First-principles data

With GGA-PBEsol, we obtain for Cu substituting for Ni at the Σ5 (310)[001] symmetric tilt grain boundary in CsCl-type NiAl (1.29 solute atoms per nm²) (remark: not checked against measurements) an E_seg at the most stable site vs. the same site type in bulk NiAl (negative if bound) of -0.26 eV.